Simulation summary

We ran LDA on r²SCAN+rVV10 geometries on a substrate-free HfO2 film 8 cation layers thick, cut parallel to the (100) plane of the tetragonal P42/nmc crystal (indexed on a 3.6 × 3.6 × 5.2 Å cell, with 1 × (O replaced by NH) on each face per 37 Å² cell) (remark: not checked against measurements; the film left that phase as it relaxed, and what it became depends on the search; sensitive to the arrangement of H) and found that its magnitude of the vacuum potential step across the slab is 0.00 eV.

When a vacuum-separated ZrO2 (-111) slab containing 5 cation layers and constructed from the monoclinic structure (space group P21/c) (with 4 HF taken up on each face per 44 Å² cell) is calculated with r²SCAN+rVV10 (remark: not checked against measurements; sensitive to the arrangement of H), the magnitude of the vacuum potential step across the slab is 0.00 eV and the shift in bulk-based ionization potential from the bare-slab value (averaged over both surfaces) is -0.42 eV.

We ran r²SCAN+rVV10 on a vacuum-separated Hf0.5Zr0.5O2 (-111) slab containing 5 cation layers and constructed from the monoclinic structure (space group P21/c) (Hf and Zr in alternate planes, with 3 HCl taken up on each face per 44 Å² cell) (remark: not checked against measurements; sensitive to the arrangement of H) and found that its magnitude of the vacuum potential step across the slab is 0.00 eV and its shift in bulk-based ionization potential from the bare-slab value (averaged over both surfaces) is 1.53 eV.

We ran r²SCAN+rVV10 on a freestanding (001)-oriented brookite (Pbca) TiO2 film 6 cation layers thick (indexed on a 9.2 × 5.4 × 5.1 Å cell, with 2 HF taken up on each face per 50 Å² cell) (remark: not checked against measurements; sensitive to the arrangement of H) and found that its magnitude of the vacuum potential step across the slab is 0.00 eV and its shift in bulk-based ionization potential from the bare-slab value (averaged over both surfaces) is 0.53 eV.